DFT results

compound; symmetry; system; theory; remark; result
β-Si3N4(0001) with surface densities of 6.0 nm⁻² for NH2 and 6.0 nm⁻² for NH; -; "band of the C-O stretch of CO bonded to Ru (the higher in wavenumber of 2 such; one mode per cell) at the reacting site after the step Ru(chd)(CO)3 → Ru(chd)(CO)2* + CO (chd = 1,3-cyclohexadiene), A_cell = 1.5 nm²"; r2SCAN+rVV10; "such values missed their lab check in r2SCAN+rVV10; the product may have lower forms"; "harmonic vibrational wavenumber ν̃ 2017 cm-1; harmonic vibrational frequency upon H-to-D isotopic substitution 2016 cm-1"
bare molybdenum (110) substrate; -; "band of the C-H stretch of CH bonded to two C and two Mo (mixed with the antisymmetric C-H stretch of CH3 bonded to C; one mode per cell) at the reacting site after the step Pt(MeCp)Me3 → Pt(MeCp)Me2* + Me*, A_cell = 1.1 nm²"; r2SCAN+rVV10; "such values missed their lab check in r2SCAN+rVV10; other bonds also changed, which the equation doesn't show; the product may have lower forms"; "harmonic vibrational wavenumber ν̃ 3081 cm-1; Morse-estimated fundamental ν01 2946 cm-1; harmonic vibrational frequency upon H-to-D isotopic substitution 2269 cm-1"
wurtzite GaN; P63mc; Fe on Ga's site next to interstitial Be, charge +2, spin 5/2, about Cs symmetry, nucleus: Ga with 4 N at 1.93 to 1.95 Å, 3.21 Å from the atom with the most spin, mean of 2 alike; DFT-HSE06; -; "CQ(⁶⁹Ga) -6.76 MHz; ηQ 0.64; N↑ − N↓ in the atom's Voronoi cell 0.010 electrons; atomic s spin population ρs (PAW sphere) 0.002 electrons; p-orbital spin population in the atom's PAW sphere 0.005 electrons; integrated d spin density inside the atomic PAW sphere 0.004 electrons"
CH3CH2OH(ad) → CH2CH2OH(ad) + H(ad) on EtCp/Rh(111) (EtCp precoverage 1.9 × 10¹⁴ cm⁻²); -; lateral cell area: 1.57 nm²; harmonic transition-state theory on RPBE//rev-vdW-DF2; any barrier to entering the layer is left out; log10 of the reactive sticking coefficient at 300 °C, neglecting site blocking by the layer -11.5